Calculated properties

Q: What does BEEF-vdW on rev-vdW-DF2 geometries give for an ordered monolayer of the carboxylic acid C11H5F17O2 (R-COOH → RCOO* + H*, R = 1H,1H,2H,2H-perfluorodecyl, H* on a surface anion) on bare monoclinic HfO2(-111) (3.44 molecules per nm², 3 per cell) (remark: this kind of calculation missed its lab check; such changes were mostly too negative)?
A: The vacuum level shift ΔE<sub>vac</sub> on coating, excluding band bending is -0.36 eV.

Task: estimate the r2SCAN+rVV10 on rev-vdW-DF2 geometries result for an ordered monolayer of the phosphonic acid C6H2F5O3P (R-PO(OH)2 → RPO3H* + ½ H2, R = pentafluorophenyl) on bare Cu(111) (3.04 molecules per nm², 1 per cell) (remark: this kind of calculation missed its lab check; such changes were mostly too negative).
Answer: ΔWF upon coating -0.12 eV

Q: What does rev-vdW-DF2 give for an ordered monolayer of the silanetriol C11H26O4Si (O-H* + R-Si(OH)3 → O-Si(OH)2R* + H2O, R = 11-hydroxyundecyl) on hydroxylated α-Al2O3(0001), with 15.3 bridging OH per nm² (5.11 molecules per nm², 1 per cell) (remark: this kind of calculation missed its lab check; such changes were mostly too negative; the silanes aren't cross-linked)?
A: The vacuum level shift ΔE<sub>vac</sub> on coating, excluding band bending is 1.72 eV.

Q: What does rev-vdW-DF2 give for an ordered monolayer of the phosphonic acid C6H7O3P (R-PO(OH)2 → RPO3* + H2, R = phenyl) on (110) face of bare tungsten (4.04 molecules per nm², 2 per cell) (remark: this kind of calculation missed its lab check; such changes were mostly too negative)?
A: The ΔWF upon coating is -1.82 eV.